When Pb substituting for Sn in SrIrZnSn [R3m] (1 in 8) is calculated with r2SCAN+rVV10, the substitution energy is 0.59 eV. When Sn substituting for Ga in ZrGaAl2 [I4/mmm] (1 in 9) is calculated with PET-MAD-S 1.6 (machine-learned potential), the substitution energy is 0.64 eV. When Cl substituting for Te in HgTe [F-43m] (1 in 16) is calculated with SCAN+rVV10 (remark: doubtful), the substitution energy is -0.38 eV. When Ru substituting for Rh in RhP3 [Im-3] (1 in 8) is calculated with PET-OMat-S (machine-learned potential), the substitution energy is 0.43 eV.